Task: estimate the r2SCAN meta-GGA result for monoclinic GaEu (C2/m).
Answer: imaginary dielectric function ε2 (interband only) at 3 eV 9.7 and imaginary dielectric function ε2 (interband only) at 5 eV 7.2

Task: estimate the r2SCAN meta-GGA result for hexagonal GaTa4C3 (P6_3/mmc).
Answer: imaginary dielectric function ε2 (interband only) at 3 eV 19 and imaginary dielectric function ε2 (interband only) at 5 eV 9.5